Simulation summary

Task: estimate the MACE-MPA-0+D3(BJ) (machine-learned potential) result for CaS2O5 (C2/c).
Answer: lowest optical phonon at the zone centre (negative if imaginary) -88.53 cm⁻¹

Task: estimate the r²SCAN result for intermetallic TiNb2Mn3 (P4/mmm) (uniaxially strained by +2.4% along [001]).
Answer: net magnetic moment 0.1 μB per atom

Task: estimate the PET-OMAD-S (machine-learned potential) result for Ti3V2N4 (titanium vanadium nitride) (C2/m) (at 4 GPa).
Answer: bulk modulus 259 GPa

Task: estimate the PBE0-1/3 result for Bi3SbTe6 (R-3m).
Answer: calculated band gap 1.6 eV

Q: What does AM05 give for intermetallic Sr6AgIn (I4/mmm) (remark: doubtful: it includes the strain energy of another functional's geometry)?
A: The formation energy is -0.1 eV per atom.

Task: estimate the GGA-PBEsol result for Ni4SnSiO8 (F-43m) (spins parallel).
Answer: volume 10 Å³ per atom

Q: What does MGGAC give for Ag2CdGeS2Se2 (Fmm2) (remark: doubtful)?
A: The hole mass (harmonic mean over directions) is 0.878 m_e.

Task: estimate the GGA-PBEsol result for Nb4Ni3 (P6/mmm).
Answer: bulk modulus 213 GPa

Task: estimate the r²SCAN result for intermetallic Ta3W2Mo3 (Imm2) ((010) biaxial strain, ε = -0.5%).
Answer: lattice constant a 3.186 Å, lattice constant b 4.592 Å, lattice constant c 18.00 Å, density 15.11 g/cm³, mean distance to the nearest neighbour 2.723 Å and shortest distance from W to its first shell of neighbours 2.679 Å

Q: What does WC give for Ta4V6GeSi (P-3m1) (+2% biaxial strain in (0001), no Poisson relaxation)?
A: The density of states within about 0.4 eV of the Fermi level is 1.141 states/eV per atom.

Q: What does SOGGA11-X give for CuAsSe (Pbcn)?
A: The calculated band gap is 2.2 eV.

Task: estimate the PET-MAD-S 1.6 (machine-learned potential) result for intermetallic Zr3Au2 (I4/mmm).
Answer: volume 21 Å³ per atom

Task: estimate the r²SCAN result for Au3BiSe4 (I-42m) (on the lattice of Ag3BiSe4).
Answer: density of states within about 0.2 eV of the Fermi level 0.631 states/eV per atom

Q: What does r²SCAN give for SrRu2S6 (strontium ruthenium sulfide) (P-31m)?
A: The bulk modulus is 98 GPa.

Q: What does HSE give for Ba2VO3H (Immm) (at 12 GPa) (remark: doubtful: the result may have an error that comes from the set-up or the analysis)?
A: The largest spin moment on one atom is 1.472 μB.

Task: estimate the r²SCAN result for Pd2PtCd2O8 (C2/m) (remark: doubtful).
Answer: mean electron effective mass 1.16 electron masses